Relaxed structures from a DFT study of Ni on Ge's site in Ge4SeS3 (P-1)

They can include metastable forms and reference structures, such as a clean host or a free molecule. Learned potentials proposed many of the starting structures, and made any amorphous part.

A periodic cell (Ge71NiS54Se18, atomic moments summing to 1.7 μB), relaxed in r2SCAN+rVV10:
144
Lattice="6.8548 8.5378 -10.6638 6.9353 8.5062 10.6651 10.3842 -8.4173 -10.6642" pbc="T T T"
Se 17.817 0.817 -17.591
Ge 14.552 1.179 -17.372
Ge 14.251 -0.893 -14.609
Ge 16.478 1.861 -14.604
Ge 13.083 4.748 -14.624
Ge 18.848 4.774 -14.616
Se 14.401 -3.416 -14.388
Se 13.22 2.219 -14.391
Se 18.981 2.242 -14.391
S 16.591 -0.511 -14.287
S 15.456 5.099 -14.311
S 21.22 5.14 -14.323
S 12.585 5.062 -12.255
S 11.488 -3.412 -12.241
S 13.768 -0.58 -12.248
S 10.31 2.243 -12.248
S 16.079 2.258 -12.242
S 18.36 5.09 -12.247
Ge 10.195 4.664 -11.966
Ge 11.379 -0.991 -11.947
Ge 13.704 1.832 -11.905
Ge 15.972 4.682 -11.949
Ge 12.532 7.476 -11.902
Ge 18.303 7.506 -11.901
Ge 10.482 -7.33 -9.417
Ge 12.822 -4.512 -9.362
Ge 9.304 -1.675 -9.418
Ge 15.093 -1.628 -9.429
Ge 11.637 1.146 -9.355
Ge 17.394 1.16 -9.375
Ge 8.127 3.976 -9.415
Ge 13.898 4.007 -9.413
Ge 19.679 4.027 -9.422
Ge 10.459 6.796 -9.356
Ge 16.229 6.826 -9.364
Ge 22.008 6.854 -9.357
S 10.431 -4.913 -9.07
S 12.727 -2.081 -9.089
S 9.248 0.741 -9.068
S 11.523 3.567 -9.072
S 17.299 3.573 -9.088
S 8.072 6.39 -9.067
S 13.841 6.425 -9.069
S 19.62 6.447 -9.073
S 10.346 9.219 -9.073
S 16.121 9.246 -9.076
S 21.895 9.277 -9.074
S 15.003 0.787 -9.049
S 7.565 -4.954 -7.001
S 6.379 0.699 -7.004
S 12.15 0.725 -6.993
S 5.207 6.349 -6.998
S 10.981 6.379 -6.998
S 16.758 6.398 -7.007
Se 9.801 -2.068 -6.932
Se 8.613 3.586 -6.927
Se 14.385 3.624 -6.924
Se 20.158 3.643 -6.932
Se 13.205 9.273 -6.931
Se 18.979 9.291 -6.93
Ge 9.939 -4.598 -6.7
Ge 6.519 -1.702 -6.707
Ge 12.309 -1.678 -6.713
Ge 8.752 1.057 -6.7
Ge 14.519 1.097 -6.683
Ge 5.347 3.947 -6.704
Ge 11.12 3.977 -6.703
Ge 16.895 3.996 -6.714
Ge 7.581 6.705 -6.693
Ge 13.351 6.745 -6.7
Ge 19.129 6.761 -6.704
Ge 9.941 9.623 -6.702
Ge 15.712 9.663 -6.707
Ge 14.229 -0.993 -3.951
Ge 10.818 1.888 -3.951
Ge 16.595 1.929 -3.955
Ge 15.422 7.575 -3.951
Ge 17.648 10.329 -3.951
Ge 14.235 13.23 -3.956
Ge 8.461 -1.036 -3.948
Ge 5.05 1.865 -3.949
Ge 7.277 4.608 -3.915
Ge 13.05 4.66 -3.946
Ge 18.828 4.689 -3.943
Ge 9.655 7.551 -3.92
Ge 11.873 10.308 -3.943
Se 5.19 -0.663 -3.725
Se 10.967 -0.643 -3.728
Se 16.738 -0.602 -3.735
S 7.427 2.206 -3.652
S 13.189 2.256 -3.655
S 18.967 2.285 -3.655
Se 9.788 5.013 -3.726
Se 15.561 5.048 -3.725
S 12.029 7.904 -3.653
Se 14.379 10.701 -3.726
S 16.609 13.587 -3.659
S 17.795 7.93 -3.645
Ni 7.003 7.256 -1.658
S 2.278 -0.645 -1.582
S 8.054 -0.627 -1.579
S 13.825 -0.588 -1.583
S 4.555 2.189 -1.583
S 10.331 2.208 -1.582
S 16.102 2.239 -1.586
S 6.871 5.038 -1.558
S 12.648 5.065 -1.577
S 9.142 7.863 -1.562
S 14.927 7.89 -1.582
S 11.46 10.718 -1.579
S 13.744 13.542 -1.588
Ge 2.171 1.779 -1.296
Ge 7.945 1.794 -1.295
Ge 13.714 1.835 -1.298
Ge 12.537 7.488 -1.296
Ge 11.353 13.138 -1.3
Ge 4.507 4.615 -1.235
Ge 10.269 4.627 -1.242
Ge 16.047 4.655 -1.237
Ge 9.076 10.266 -1.236
Ge 14.87 10.307 -1.24
Ge 13.691 15.96 -1.244
Ge 5.866 1.125 1.242
Ge 11.642 1.151 1.246
Ge 10.457 6.805 1.235
Ge 8.194 3.947 1.293
Ge 13.975 3.97 1.307
Ge 12.797 9.623 1.3
S 5.807 3.542 1.593
S 11.586 3.567 1.596
S 8.086 6.364 1.581
S 13.865 6.392 1.591
S 10.407 9.221 1.589
S 12.685 12.045 1.591
S 7.545 9.172 3.641
S 2.949 3.49 3.664
S 8.722 3.525 3.658
Se 5.181 6.381 3.718
Se 10.95 6.41 3.729
Ge 7.69 6.769 3.945
Ge 5.32 3.853 3.963
Ge 11.091 3.884 3.964
Ge 9.915 9.532 3.956
Ge 9.618 7.453 6.715

A periodic cell (Ge71NiS54Se18, charge -2), relaxed in r2SCAN+rVV10:
144
Lattice="6.8548 8.5378 -10.6638 6.9353 8.5062 10.6651 10.3842 -8.4173 -10.6642" pbc="T T T"
Se 17.805 0.855 -17.636
Ge 14.552 1.188 -17.385
Ge 14.224 -0.88 -14.676
Ge 16.455 1.884 -14.668
Ge 18.843 4.75 -14.621
Ge 13.074 4.754 -14.64
S 16.549 -0.482 -14.511
Se 13.216 2.227 -14.419
S 15.437 5.119 -14.333
S 21.214 5.138 -14.329
S 11.481 -3.396 -12.252
S 13.773 -0.579 -12.285
S 10.313 2.254 -12.258
S 16.078 2.257 -12.278
S 12.58 5.061 -12.266
S 18.348 5.091 -12.261
Ge 11.393 -0.962 -11.981
Ge 10.195 4.67 -11.98
Ge 15.955 4.67 -11.977
Ge 13.716 1.822 -11.936
Ge 12.522 7.481 -11.923
Ge 18.278 7.508 -11.928
Ge 10.479 -7.309 -9.456
Ge 12.821 -4.508 -9.382
Ge 9.3 -1.664 -9.431
Ge 15.098 -1.65 -9.442
Ge 11.635 1.145 -9.372
Ge 17.418 1.165 -9.384
Ge 8.127 4.002 -9.415
Ge 13.901 4.008 -9.43
Ge 19.68 4.029 -9.44
Ge 10.441 6.797 -9.364
Ge 16.223 6.838 -9.375
Ge 21.995 6.866 -9.387
S 10.427 -4.894 -9.093
S 12.72 -2.085 -9.094
S 9.248 0.752 -9.071
S 15.019 0.778 -9.071
S 11.529 3.566 -9.085
S 17.304 3.589 -9.091
S 13.838 6.424 -9.076
S 19.61 6.454 -9.091
S 10.343 9.218 -9.074
S 16.123 9.256 -9.086
S 21.894 9.29 -9.095
S 8.061 6.408 -9.043
S 7.566 -4.945 -7.016
S 6.375 0.711 -7.018
S 12.162 0.724 -7.012
S 5.17 6.374 -7.027
S 10.976 6.384 -7.011
S 16.751 6.408 -7.021
Se 9.794 -2.06 -6.946
Se 8.604 3.598 -6.936
Se 14.387 3.618 -6.943
Se 20.155 3.657 -6.937
Se 13.201 9.277 -6.946
Se 18.978 9.3 -6.945
Ge 9.937 -4.59 -6.709
Ge 6.496 -1.696 -6.719
Ge 12.303 -1.681 -6.729
Ge 8.742 1.073 -6.696
Ge 14.532 1.09 -6.713
Ge 5.34 3.973 -6.693
Ge 11.109 3.987 -6.712
Ge 16.896 4.007 -6.725
Ge 13.343 6.75 -6.702
Ge 19.125 6.775 -6.713
Ge 9.932 9.627 -6.695
Ge 15.711 9.683 -6.72
Ge 7.522 6.76 -6.646
Ge 14.216 -0.995 -3.962
Ge 5.101 1.878 -3.962
Ge 10.782 1.915 -3.955
Ge 16.595 1.943 -3.968
Ge 17.64 10.345 -3.965
Ge 14.236 13.225 -3.968
Ge 8.425 -1.006 -3.938
Ge 13.02 4.692 -3.94
Ge 18.856 4.708 -3.942
Ge 15.387 7.605 -3.94
Ge 11.873 10.246 -3.943
Ge 7.234 4.858 -3.789
Se 9.804 5.012 -3.772
Ge 9.379 7.545 -3.792
Se 5.188 -0.67 -3.743
Se 10.944 -0.625 -3.743
Se 16.728 -0.591 -3.744
S 7.438 2.195 -3.685
S 13.164 2.275 -3.672
S 18.965 2.298 -3.663
Se 4.041 5.01 -3.728
Se 15.545 5.072 -3.743
S 12.056 7.892 -3.679
S 17.776 7.953 -3.67
Se 8.594 10.645 -3.727
Se 14.39 10.707 -3.742
S 16.608 13.594 -3.675
Ni 7.358 7.004 -2.362
S 2.27 -0.642 -1.596
S 8.035 -0.631 -1.577
S 13.803 -0.575 -1.599
S 4.56 2.185 -1.599
S 10.308 2.223 -1.594
S 16.09 2.261 -1.605
S 12.628 5.086 -1.585
S 14.942 7.912 -1.579
S 11.466 10.723 -1.585
S 13.748 13.555 -1.6
Ge 7.897 1.832 -1.367
S 6.913 5.012 -1.442
Ge 12.508 7.533 -1.367
S 9.192 7.837 -1.43
Ge 2.194 1.789 -1.313
Ge 13.696 1.854 -1.325
Ge 10.238 4.652 -1.308
Ge 16.038 4.685 -1.265
Ge 14.871 10.32 -1.256
Ge 11.356 13.121 -1.312
Ge 13.687 15.969 -1.255
Ge 4.583 4.644 -1.225
Ge 9.067 10.198 -1.223
Ge 10.402 6.846 1.128
Ge 5.858 1.128 1.222
Ge 11.64 1.161 1.232
Ge 8.161 3.995 1.221
Ge 13.968 3.981 1.291
Ge 12.788 9.644 1.282
S 5.787 3.54 1.592
S 11.589 3.57 1.587
S 8.048 6.4 1.573
S 13.866 6.399 1.582
S 10.403 9.255 1.589
S 12.69 12.065 1.593
S 8.714 3.536 3.629
S 2.948 3.493 3.657
Se 5.181 6.379 3.725
Se 10.936 6.428 3.689
S 7.553 9.175 3.651
Ge 7.699 6.763 3.938
Ge 5.319 3.853 3.967
Ge 11.072 3.913 3.954
Ge 9.922 9.543 3.961
Ge 9.626 7.459 6.698

A periodic cell (Ge71NiS54Se18, charge -1, atomic moments summing to 0.9 μB), relaxed in r2SCAN+rVV10:
144
Lattice="6.8548 8.5378 -10.6638 6.9353 8.5062 10.6651 10.3842 -8.4173 -10.6642" pbc="T T T"
Ge 14.561 1.168 -17.362
Ge 14.297 -0.903 -14.621
Ge 16.486 1.813 -14.606
Ge 13.094 4.728 -14.63
Ge 18.849 4.759 -14.622
Se 13.23 2.206 -14.399
S 16.617 -0.54 -14.286
S 15.461 5.092 -14.323
S 21.223 5.14 -14.328
S 13.775 -0.597 -12.254
S 12.594 5.046 -12.259
S 18.36 5.086 -12.255
S 11.487 -3.418 -12.245
S 10.315 2.232 -12.249
S 16.085 2.249 -12.243
Ge 11.399 -0.989 -11.955
Ge 10.208 4.651 -11.969
Ge 15.971 4.66 -11.962
Ge 13.719 1.81 -11.91
Ge 12.537 7.461 -11.906
Ge 18.298 7.499 -11.911
Ge 10.489 -7.342 -9.42
Ge 12.822 -4.52 -9.37
Ge 9.316 -1.687 -9.423
Ge 15.103 -1.651 -9.45
Ge 11.644 1.133 -9.362
Ge 17.416 1.15 -9.392
Ge 8.136 3.972 -9.41
Ge 13.911 3.998 -9.42
Ge 19.684 4.026 -9.428
Ge 10.456 6.789 -9.354
Ge 16.238 6.815 -9.367
Ge 22.014 6.848 -9.357
S 10.429 -4.926 -9.072
S 12.726 -2.095 -9.095
S 9.255 0.729 -9.069
S 15.019 0.772 -9.065
S 11.537 3.557 -9.077
S 17.31 3.574 -9.09
S 8.075 6.382 -9.054
S 13.849 6.417 -9.071
S 19.627 6.45 -9.071
S 10.352 9.21 -9.069
S 16.127 9.236 -9.08
S 21.903 9.269 -9.072
S 7.568 -4.965 -7.002
S 6.393 0.686 -7.005
S 12.163 0.71 -7.004
S 5.204 6.341 -6.997
S 10.986 6.364 -7
S 16.761 6.392 -7.009
Se 9.803 -2.078 -6.934
Se 8.621 3.577 -6.926
Se 14.395 3.604 -6.934
Se 7.438 9.234 -6.929
Se 13.215 9.255 -6.936
Se 18.986 9.28 -6.934
Ge 9.943 -4.609 -6.698
Ge 6.521 -1.718 -6.714
Ge 12.314 -1.695 -6.725
Ge 8.764 1.049 -6.699
Ge 14.536 1.074 -6.703
Ge 5.349 3.939 -6.696
Ge 11.13 3.962 -6.706
Ge 16.905 3.988 -6.722
Ge 7.572 6.707 -6.665
Ge 13.357 6.729 -6.699
Ge 19.134 6.753 -6.698
Ge 9.946 9.616 -6.694
Ge 15.721 9.658 -6.714
Ge 8.453 -1.042 -3.95
Ge 14.227 -0.997 -3.957
Ge 5.066 1.836 -3.958
Ge 16.596 1.928 -3.965
Ge 15.427 7.579 -3.953
Ge 17.661 10.321 -3.952
Ge 14.246 13.227 -3.962
Ge 10.81 1.89 -3.949
Ge 7.264 4.609 -3.869
Ge 13.042 4.664 -3.94
Ge 18.842 4.689 -3.944
Ge 9.652 7.556 -3.875
Ge 11.896 10.296 -3.942
Se 5.192 -0.691 -3.731
Se 10.963 -0.642 -3.732
Se 16.736 -0.601 -3.733
S 7.441 2.16 -3.682
S 13.184 2.257 -3.657
S 18.965 2.279 -3.662
Se 4.024 4.981 -3.728
Se 9.792 5.006 -3.723
Se 15.559 5.051 -3.727
S 12.073 7.896 -3.675
S 17.8 7.925 -3.652
Se 8.612 10.657 -3.733
Se 14.402 10.704 -3.732
S 16.619 13.577 -3.664
Ni 7.247 7.049 -1.866
S 2.275 -0.661 -1.586
S 8.053 -0.649 -1.582
S 13.821 -0.59 -1.588
S 4.541 2.143 -1.595
S 10.323 2.202 -1.584
S 16.1 2.232 -1.595
S 12.646 5.065 -1.576
S 14.941 7.883 -1.587
S 11.489 10.736 -1.584
S 13.754 13.537 -1.593
S 6.836 4.928 -1.54
S 9.227 7.916 -1.549
Ge 2.173 1.762 -1.307
Ge 7.927 1.785 -1.327
Ge 13.711 1.833 -1.304
Ge 10.261 4.627 -1.254
Ge 12.538 7.498 -1.322
Ge 11.365 13.137 -1.307
Ge 4.517 4.58 -1.239
Ge 16.05 4.652 -1.245
Ge 9.099 10.26 -1.244
Ge 14.876 10.298 -1.246
Ge 13.694 15.949 -1.248
Ge 5.869 1.119 1.242
Ge 11.646 1.144 1.246
Ge 10.451 6.812 1.215
Ge 8.186 3.948 1.276
Ge 13.981 3.962 1.306
Ge 12.803 9.619 1.301
S 5.803 3.532 1.604
S 11.593 3.56 1.596
S 8.084 6.365 1.572
S 13.876 6.384 1.586
S 10.417 9.227 1.6
S 12.696 12.04 1.596
S 8.725 3.519 3.648
S 7.554 9.165 3.646
S 2.95 3.483 3.663
Se 5.183 6.366 3.719
Se 10.951 6.398 3.716
Se 9.777 12.05 3.731
Ge 7.693 6.76 3.939
Ge 5.32 3.845 3.974
Ge 11.091 3.878 3.964
Ge 9.92 9.524 3.969
Ge 9.622 7.44 6.711

A periodic cell (Ge31NiS24Se8, atomic moments summing to 1.8 μB), relaxed in r2SCAN+rVV10 with forces of up to 0.11 eV/Å left:
64
Lattice="2.3529 -11.3034 -0.0003 -11.5463 -0.0593 -0.0006 -3.515 2.8268 -10.6645" pbc="T T T"
Ge -12.487 -7.462 -9.52
Ge -6.78 -7.359 -9.528
Ge -4.583 -4.684 -9.469
Ge -13.746 -1.839 -9.473
Ge -8.025 -1.805 -9.497
Ge -5.669 0.915 -9.466
Ge -10.245 -4.641 -9.408
Ge -11.433 0.975 -9.413
S -9.1 -7.872 -9.155
S -3.337 -7.911 -9.177
S -4.59 -2.299 -9.168
S -12.621 -5.053 -9.104
S -6.934 -4.987 -9.088
S -10.387 -2.229 -9.109
S -13.816 0.583 -9.078
S -8.063 0.608 -9.114
Se -6.309 -7.819 -7.065
S -3.969 -5.046 -7.15
S -5.146 0.604 -7.088
Se -0.514 -7.792 -7.01
S -9.737 -5.06 -7.029
Se -7.499 -2.16 -6.977
Se -1.736 -2.138 -6.965
S -10.913 0.603 -7.048
Ge -9.546 -7.457 -6.755
Ge -3.835 -7.405 -6.751
Ge -4.992 -1.807 -6.766
Ge -7.382 -4.666 -6.684
Ge -1.585 -4.662 -6.744
Ge -10.773 -1.798 -6.738
Ge -8.532 0.948 -6.741
Ge -2.791 0.997 -6.674
Ge -4.064 -9.483 -4.043
Ge -1.912 -6.822 -4.025
Ge -7.737 -6.737 -3.962
Ge -11.089 -3.911 -3.974
Ge -5.324 -3.803 -3.96
Ge -8.834 -1.085 -3.96
Ge -10.029 -9.515 -3.838
Se -5.2 -6.345 -3.821
Ge -3.123 -0.998 -3.826
S -7.613 -9.127 -3.668
Se -10.937 -6.438 -3.746
S -8.718 -3.494 -3.679
S -2.961 -3.441 -3.653
Se -12.143 -0.741 -3.732
Se -6.322 -0.711 -3.734
S -1.792 -9.118 -3.622
S -4.643 -9.15 -1.68
S -2.311 -6.324 -1.65
S -8.091 -6.306 -1.598
S -5.813 -3.486 -1.589
S -0.013 -3.497 -1.616
S -9.243 -0.66 -1.61
S 1.151 -9.125 -1.46
S -3.469 -0.668 -1.442
Ge -7.003 -9.524 -1.331
Ge -4.674 -6.748 -1.346
Ge -8.201 -3.885 -1.318
Ge -2.415 -3.918 -1.321
Ge -11.607 -1.132 -1.274
Ge -10.47 -6.797 -1.241
Ge -5.811 -1.051 -1.23
Ni -0.751 -9.921 -0.435

A periodic cell (Ge31NiS24Se8, charge -2), relaxed in r2SCAN+rVV10 with forces of up to 0.14 eV/Å left:
64
Lattice="2.3529 -11.3034 -0.0003 -11.5463 -0.0593 -0.0006 -3.515 2.8268 -10.6645" pbc="T T T"
Ge -1.126 -7.42 -9.462
Ge -8.09 -1.723 -9.538
Ge -6.816 -7.377 -9.399
Ge -10.336 -4.645 -9.387
Ge -4.544 -4.613 -9.361
Ge -2.262 -1.776 -9.445
Ge -11.444 1.003 -9.409
Ge -5.717 1.042 -9.369
S -9.176 -7.858 -9.09
S -12.721 -5.061 -9.064
S -10.446 -2.22 -9.098
S -4.628 -2.211 -9.057
S -13.831 0.585 -9.071
S -8.115 0.677 -9.068
S -3.468 -7.845 -9.04
S -6.953 -4.975 -9.014
Se -0.566 -7.791 -6.957
S -9.807 -5.032 -7.013
S -4 -5.018 -6.999
Se -7.55 -2.116 -6.976
S -10.958 0.606 -7.031
S -5.179 0.65 -6.996
Se -6.356 -7.798 -6.917
Se -1.764 -2.131 -6.93
Ge -9.62 -7.435 -6.713
Ge -3.847 -7.421 -6.67
Ge -1.635 -4.652 -6.675
Ge -7.442 -4.619 -6.661
Ge -10.806 -1.794 -6.708
Ge -8.571 0.966 -6.696
Ge -2.8 0.996 -6.678
Ge -5.052 -1.749 -6.647
Ge -4.215 -9.48 -4.103
Ge -9.972 -9.559 -3.932
Ge -7.75 -6.772 -3.927
Ge -2.014 -6.707 -3.93
Ge -11.097 -3.896 -3.93
Ge -8.78 -1.122 -3.926
Se -11.014 -6.43 -3.757
Se -5.235 -6.365 -3.777
Ge -5.361 -3.798 -3.841
Se -12.017 -0.788 -3.795
Se -6.266 -0.676 -3.8
S -7.591 -9.168 -3.682
S -1.928 -9.064 -3.668
S -2.96 -3.52 -3.668
Ge -3.036 -0.972 -3.747
S -8.716 -3.531 -3.641
Ni -1.062 -10.188 -2.087
S -4.728 -9.116 -1.687
S 0.99 -9.222 -1.644
S -8.142 -6.407 -1.577
S -2.375 -6.333 -1.573
S -0.047 -3.497 -1.583
S -9.176 -0.681 -1.584
S -5.821 -3.548 -1.534
S -3.091 -0.905 -1.354
Ge -5.356 -0.229 -1.355
Ge -7.061 -9.568 -1.336
Ge 0.997 -6.863 -1.289
Ge -4.766 -6.711 -1.309
Ge -8.115 -3.95 -1.276
Ge -2.471 -3.893 -1.345
Ge -11.594 -1.12 -1.297

A periodic cell (Ge31NiS24Se8, charge -2), relaxed in r2SCAN+rVV10 with forces of up to 0.21 eV/Å left:
64
Lattice="2.3529 -11.3034 -0.0003 -11.5463 -0.0593 -0.0006 -3.515 2.8268 -10.6645" pbc="T T T"
Ge -1.308 -7.313 -9.747
Ge -4.423 -4.955 -9.66
Ge -6.878 -7.496 -9.462
Ge -10.274 -4.668 -9.398
Ge -8.012 -1.848 -9.441
Ge -2.273 -1.723 -9.426
Ge -5.698 0.875 -9.374
Ge -11.538 0.999 -9.384
S -6.887 -5.1 -9.162
S -9.247 -7.894 -9.084
S -12.667 -4.966 -9.128
S -10.376 -2.249 -9.102
S -4.584 -2.245 -9.14
S -8.101 0.543 -9.081
S -13.881 0.621 -9.03
S -3.495 -8.058 -8.944
S -3.953 -5.111 -7.211
Se -6.391 -7.86 -6.952
Se -0.61 -7.722 -7.041
S -9.732 -5.055 -7.039
Se -7.471 -2.232 -6.961
S -10.943 0.582 -7.028
S -5.208 0.592 -7.005
Se -1.756 -2.126 -6.929
Ge -7.332 -4.751 -6.787
Ge -1.599 -4.678 -6.765
Ge -4.94 -1.83 -6.802
Ge -9.683 -7.459 -6.706
Ge -10.801 -1.809 -6.737
Ge -8.573 0.922 -6.704
Ge -3.901 -7.41 -6.577
Ge -2.882 1.119 -6.573
Ge -4.063 -9.501 -4.07
Ge -1.894 -6.808 -4.106
Ge -7.675 -6.739 -3.998
Ge -11.092 -3.86 -3.984
Ge -9.97 -9.477 -3.897
Ge -5.299 -3.8 -3.948
Ge -8.827 -1.076 -3.941
S -1.778 -9.112 -3.782
Se -10.922 -6.379 -3.784
Se -5.159 -6.351 -3.793
S -7.552 -9.133 -3.679
S -8.716 -3.476 -3.672
Ge -3.168 -0.93 -3.715
Se -12.159 -0.688 -3.696
Se -6.312 -0.723 -3.72
S -2.954 -3.405 -3.625
S -4.569 -9.18 -1.674
S -2.275 -6.328 -1.677
S 1.239 -9.004 -1.552
S -8.039 -6.275 -1.63
S -5.776 -3.5 -1.587
S -0.014 -3.473 -1.615
S -9.243 -0.652 -1.583
S -3.444 -0.516 -1.384
Ge -6.964 -9.514 -1.332
Ge -4.606 -6.784 -1.311
Ge -10.414 -6.735 -1.277
Ge -8.15 -3.874 -1.311
Ge -2.412 -3.926 -1.307
Ge -11.618 -1.114 -1.245
Ge -5.735 -1.019 -1.181
Ni -0.127 -9.862 -0.105

A periodic cell (Ge31NiS24Se8, charge -2), relaxed in r2SCAN+rVV10 with forces of up to 0.13 eV/Å left:
64
Lattice="2.3529 -11.3034 -0.0003 -11.5463 -0.0593 -0.0006 -3.515 2.8268 -10.6645" pbc="T T T"
Ni -2.79 -5.97 -10.092
Ge -1.104 -7.535 -9.587
Ge -5.794 1.033 -9.573
Ge -6.852 -7.474 -9.504
Ge -10.383 -4.654 -9.452
Ge -8.059 -1.815 -9.493
Ge -13.763 -1.809 -9.439
Ge -11.517 1.003 -9.412
Ge -4.513 -4.662 -9.33
S -9.217 -7.882 -9.118
S -3.519 -7.857 -9.119
S -6.887 -5.043 -9.104
S -4.589 -2.268 -9.136
S -10.417 -2.227 -9.119
S -13.877 0.613 -9.057
S -8.147 0.597 -9.137
S -12.756 -4.924 -9.039
S -9.778 -5.029 -7.085
S -5.223 0.614 -7.135
Se -6.371 -7.84 -6.999
Se -0.642 -7.711 -7.037
S -4.031 -5.031 -6.966
Se -7.534 -2.178 -6.984
S -10.948 0.61 -7.047
Se -1.785 -2.069 -6.927
Ge -5.024 -1.759 -6.752
Ge -3.862 -7.454 -6.698
Ge -9.68 -7.421 -6.738
Ge -7.408 -4.694 -6.733
Ge -10.818 -1.778 -6.74
Ge -8.571 0.95 -6.736
Ge -1.657 -4.607 -6.643
Ge -2.912 1.079 -6.635
Ge -4.08 -9.515 -4.071
Ge -1.947 -6.838 -4.052
Ge -7.711 -6.768 -3.99
Ge -11.137 -3.901 -3.999
Ge -5.321 -3.888 -4.015
Ge -8.865 -1.115 -3.964
Ge -10.015 -9.5 -3.927
Se -10.98 -6.404 -3.852
S -7.573 -9.162 -3.77
S -1.799 -9.15 -3.768
Se -5.187 -6.408 -3.813
Ge -3.188 -1.072 -3.805
Se -12.192 -0.728 -3.775
Se -6.357 -0.748 -3.765
S -8.756 -3.518 -3.694
S -2.957 -3.532 -3.711
S -4.639 -9.195 -1.693
S 1.269 -9.092 -1.59
S -2.298 -6.361 -1.648
S -8.045 -6.329 -1.626
S -5.8 -3.57 -1.645
S -0.067 -3.481 -1.629
S -9.302 -0.662 -1.621
S -3.474 -0.734 -1.515
Ge -7.075 -9.517 -1.411
Ge -2.462 -3.939 -1.369
Ge -10.457 -6.852 -1.282
Ge -4.652 -6.814 -1.33
Ge -8.165 -3.942 -1.346
Ge -11.676 -1.111 -1.321
Ge -5.748 -1.114 -1.263

A periodic cell (Ge31NiS24Se8, charge -1, atomic moments summing to 0.9 μB), relaxed in r2SCAN+rVV10:
64
Lattice="2.3529 -11.3034 -0.0003 -11.5463 -0.0593 -0.0006 -3.515 2.8268 -10.6645" pbc="T T T"
Ge -6.867 -7.44 -9.499
Ge -1.144 -7.397 -9.502
Ge -4.649 -4.66 -9.481
Ge -2.234 -1.782 -9.471
Ge -10.322 -4.643 -9.399
Ge -8.039 -1.8 -9.435
Ge -11.464 1.001 -9.403
Ge -5.717 1.005 -9.417
S -4.625 -2.275 -9.169
S -9.226 -7.881 -9.101
S -3.487 -7.894 -9.116
S -12.713 -5.03 -9.099
S -6.974 -5.011 -9.066
S -10.415 -2.223 -9.084
S -13.854 0.593 -9.094
S -8.1 0.614 -9.068
S -3.995 -5.081 -7.157
Se -6.364 -7.818 -6.989
Se -0.588 -7.807 -6.966
S -9.794 -5.045 -7.035
S -10.956 0.611 -7.023
S -5.148 0.579 -7.044
Se -7.538 -2.157 -6.935
Se -1.782 -2.143 -6.95
Ge -3.847 -7.469 -6.757
Ge -5.007 -1.819 -6.76
Ge -9.635 -7.451 -6.718
Ge -7.428 -4.677 -6.681
Ge -1.639 -4.679 -6.742
Ge -10.822 -1.784 -6.71
Ge -8.588 0.976 -6.692
Ge -2.78 0.971 -6.726
Ge -7.724 -6.754 -3.958
Ge -1.909 -6.831 -4.026
Ge -5.296 -3.891 -3.99
Ge -11.115 -3.829 -3.967
Ge -4.037 -9.494 -3.879
Ge -8.838 -1.067 -3.912
Ge -10.084 -9.456 -3.801
Se -10.941 -6.352 -3.783
Se -5.191 -6.417 -3.812
Ge -3.133 -1.111 -3.827
S -2.918 -3.577 -3.711
S -8.737 -3.478 -3.656
Se -12.167 -0.687 -3.733
Se -6.328 -0.723 -3.691
S -7.654 -9.138 -3.642
S -1.746 -9.094 -3.293
S -4.723 -9.157 -1.584
S -2.364 -6.371 -1.643
S -8.021 -6.307 -1.609
S -5.787 -3.571 -1.622
S -0.065 -3.422 -1.599
S -9.283 -0.648 -1.569
S -3.393 -0.863 -1.509
S 1.063 -9.039 -1.448
Ge -7.094 -9.53 -1.303
Ge -4.754 -6.751 -1.311
Ge -10.503 -6.734 -1.275
Ge -8.15 -3.928 -1.316
Ge -2.466 -3.78 -1.333
Ge -11.664 -1.071 -1.269
Ni -1.034 -8.155 -1.234
Ge -5.687 -1.142 -1.217

A periodic cell (Ge31NiS24Se8, charge -1, atomic moments summing to 1 μB), relaxed in r2SCAN+rVV10 with forces of up to 0.20 eV/Å left:
64
Lattice="2.3529 -11.3034 -0.0003 -11.5463 -0.0593 -0.0006 -3.515 2.8268 -10.6645" pbc="T T T"
Ge -6.846 -7.411 -9.557
Ge -12.554 -7.46 -9.5
Ge -8.051 -1.798 -9.461
Ge -2.259 -1.746 -9.45
Ge -10.298 -4.637 -9.392
Ge -4.545 -4.628 -9.449
Ge -5.699 0.945 -9.411
Ge -11.489 0.992 -9.388
S -3.393 -7.893 -9.257
S -9.206 -7.876 -9.126
S -12.671 -5.047 -9.075
S -6.937 -5 -9.098
S -10.42 -2.221 -9.092
S -4.631 -2.215 -9.115
S -13.87 0.605 -9.054
S -8.1 0.614 -9.08
S -3.994 -5.028 -7.077
Se -6.349 -7.808 -7.039
Se -0.58 -7.769 -6.981
S -9.763 -5.051 -7.028
Se -7.539 -2.162 -6.955
S -10.948 0.614 -7.022
S -5.197 0.639 -7.035
Se -1.773 -2.129 -6.944
Ge -3.868 -7.401 -6.796
Ge -9.604 -7.452 -6.744
Ge -7.391 -4.684 -6.719
Ge -1.617 -4.653 -6.701
Ge -10.816 -1.788 -6.719
Ge -5.035 -1.773 -6.73
Ge -8.569 0.978 -6.707
Ge -2.832 1.024 -6.654
Ge -4.01 -9.504 -4.018
Ge -1.896 -6.893 -4.003
Ge -7.688 -6.764 -3.984
Ge -11.137 -3.892 -3.972
Ge -5.321 -3.874 -3.977
Ge -8.886 -1.081 -3.968
Ge -9.966 -9.483 -3.85
Se -10.947 -6.413 -3.764
Se -5.178 -6.394 -3.797
Ge -3.156 -1.084 -3.841
Se -6.369 -0.736 -3.763
S -7.546 -9.154 -3.686
S -8.762 -3.492 -3.695
S -2.954 -3.523 -3.676
Se -12.184 -0.717 -3.698
S -1.724 -9.197 -3.615
S -4.603 -9.181 -1.643
S -2.282 -6.366 -1.626
S -8.082 -6.295 -1.622
S -5.857 -3.527 -1.617
S -0.044 -3.485 -1.607
S -9.273 -0.666 -1.606
S 1.278 -9.049 -1.494
S -3.536 -0.859 -1.492
Ge -6.991 -9.532 -1.33
Ge -10.454 -6.774 -1.261
Ge -4.634 -6.785 -1.299
Ge -8.219 -3.904 -1.346
Ge -2.436 -3.946 -1.325
Ge -5.858 -1.103 -1.267
Ge -11.644 -1.117 -1.246
Ni -0.452 -10.213 -0.733
